Calculated properties

Ti3Mo2Ni (P4/mmm), neutral Ti vacancy (8-fold site), 24-atom cell by r2SCAN -> mean outward relaxation of the nearest neighbours around the defect -0.066 Å, maximum host-atom displacement Δr$_{max}$ 0.067 Å
Ga$_3$MgBa, (100)-oriented film, approximately 14 Å thick by HISS -> theoretical band-gap energy 0.00 eV